Crystal  Space group  Functional  Formation enthalpy [eV/atom]
tetragonal InRu3Ti2  P4/mmm  r2SCAN+rVV10  -0.62